* Ba4In2O7 (Cmcm): r2SCAN+rVV10 shifted to the HSE06 gap n (E ∥ a, λ = 589 nm) 2.01, refractive index n_b at 589 nm 2.06, n (E ∥ c, λ = 589 nm) 2.01
* B2 Ir1 Ru1 (P-6m2): r2SCAN B_0 327 GPa
* Cl6 Rb1 Sc1 V1 (P-31c): r2SCAN+U+rVV10 atomic volume 28.9 A^3/atom
* Ag2 Y1 Zn2 (I4/mmm): r2SCAN 4d-projected local density of states at the Fermi level per eV per yttrium atom 1.20, 4d-projected local density of states at the Fermi level per eV per silver atom 0.050, 3d-projected local density of states at the Fermi level per eV per zinc atom 0.011
* Mo1 V4 W5 (C2/m): r2SCAN ε′(633 nm) -1.7, imaginary part of the dielectric function at 633 nm 26
* Zn2FeAl3O8 (R-3m): r2SCAN+U effective mass of electrons 12.00 m₀
* BeCrCm3S7 (P63): r2SCAN absolute value of the spin moment μ_S at the Cr site (SOC included) 2.64 μ_B, abs(m_s) on Cm (SOC) 6.48 μ_B
* In1 Pd8 Te2 (C2/m): r2SCAN ω_p 3.91 eV, rms band velocity at the Fermi level 5.19 ×10⁵ m/s, ρ_0λ product 18.3 ×10⁻¹⁶ Ω m², min. plasma freq. 2.69 eV, ω_p,max 5.10 eV, resistivity scaling figure of merit ρλ for the best axis 11.4 ×10⁻¹⁶ Ω m²